[harmonic transition-state theory on RPBE//rev-vdW-DF2] SiH2I2* → SiHI2* + H* on the Si-terminated NiSi2(111) surface with 1.7 PF3/nm² preadsorbed, 1.15 nm² cell (remark: an adsorbed state may be short-lived): common logarithm of the rate constant of the back reaction in s⁻¹ per site, at 300 °C and unit coverages = -0.6
[DFT-LDA] sphalerite-type GaN with Ca and Nb occupying 8.33% and 4.17% of the cation sublattice, respectively, stress-free, one quasi-random Ga42Ca4Nb2N48 cell (remark: not checked against measurements): unit-cell edge length a = 4.530 Å
[r2SCAN ΔSCF on r2SCAN+rVV10 geometries] bare monoclinic HfO2(-111), Cl atom (in Cl2Si; bonded to Si) of the adsorbed product of the step SiCl3* → SiCl2* + Cl* (earlier: Si2Cl6 dissociates at its bond to SiCl3; SiCl3 = trichlorosilyl), coverage 0.76 per nm² (remark: its lab check passed, but had no case like this; the product may have lower forms): BE(Cl 2p3/2) relative to E_vac of the surface prior to adsorption (single-line experimental calibration) = 205.31 eV
[r2SCAN+rVV10] pristine Rh(111), band of the symmetric Rh-O stretch of O bonded to C and three Rh (mixed with the motion of the slab's own bonds; skeletal bend at Rh bonded to O and 9 Rh; one mode per cell) at the reacting site before the step OMe* → O* + CH3* (earlier: OMe is adsorbed alone), 1.0 nm² cell (remark: such values missed their lab check in r2SCAN+rVV10): vibrational frequency in the harmonic approximation = 326 cm⁻¹, vibrational wavenumber in the harmonic approximation with hydrogen exchanged for deuterium = 312 cm⁻¹
[LAK on r2SCAN geometries] amorphous mixed oxide of indium, gallium and zinc in the atomic proportions 2:1:3, O atom (bonded to 1 In, 1 Ga and 1 Zn; 3.94 Å from the defect) at an O vacancy (charge 0; the missing O was bonded to 1 In and 2 Zn; nearest metals Zn at 1.2 Å, In at 1.8 Å, Zn at 2.5 Å, Zn at 3.3 Å and Zn at 3.3 Å) (remark: such values missed their lab check; a learned potential made the glass): ¹⁷O quadrupolar coupling constant C_Q = 4.71 MHz
[r2SCAN meta-GGA] amorphous mixed oxide of indium, gallium and zinc in the atomic proportions 4:1:1, O atom (bonded to 3 In and 1 Zn at 1.98 to 2.37 Å), defect-free, quenched sample 5 (remark: such values missed their lab check; a learned potential made the glass): ¹⁷O quadrupolar coupling constant C_Q = 1.40 MHz, quadrupole asymmetry parameter η = 0.79
[HSE06 hybrid DFT] wurtzite AlN in P63mc, O on N's site next to Y on Al's site, charge 0, spin 1/2, about C1 symmetry, nucleus: Al with 4 N at 1.87 to 1.90 Å, 3.09 Å from the atom with the most spin (remark: this charge is never the stable one): quadrupole coupling constant CQ(²⁷Al) = 1.99 MHz, η = 0.36, Voronoi spin population of the atom = 0.011 electrons, atomic s spin population ρs (PAW sphere) = 0.003 electrons, spin-up minus spin-down p occupation in the atom's PAW sphere = 0.003 electrons, d-projected spin magnetization within the atom's PAW sphere = 0.001 electrons
[r2SCAN meta-GGA] β-silicon nitride in P6_3/m, Al–vacancy defect pair (Al(Si)–V(N)), charge -1, Cs symmetry: average distance between the defect Al atom and 3 neighboring N atoms = 1.882 Å, net μ_spin = 1 Bohr magnetons